crystal, system, method, remark, diagonal component of the surface stress tensor along the 5.09 Å cell edge (tension positive) [N/m], "surface stress f⊥ (perpendicular to the 5.09 Å cell edge, positive for tension) [N/m]", magnitude of the surface shear stress along the 5.09 Å cell edge [N/m]
a free-standing (001) film of 6 cation layers cut from monoclinic (P21/c) HfO2, with 2 × (O added as a peroxide) on each face per 26 Å² cell, r²SCAN+rVV10, not checked against measurements, -0.96, 2.71, 2.55